Q: What does r2SCAN+rVV10 give for the (01-11) surface of Hf₂Se (dihafnium selenide) (P-3m1)?
A: The surface energy γ is 1.47 J/m2.

Q: What does r2SCAN give for Si, doped with 10^20.31 cm⁻³ B, grown at 750 °C with 10^0 bar of hydrogen, annealed at 500 °C?
A: The log10 of the hole concentration in cm⁻³ is 20.31 and the chemical-potential supersaturation is 0.433 eV.

Q: What does r2SCAN meta-GGA give for HfO₂Zr (110) (Cm)?
A: The surface energy γ is 1.65 J/m2.

Task: estimate the HSE06 hybrid DFT result for Ba₂In₃O₈Sc (P2₁/c).
Answer: calculated bandgap 4.11 eV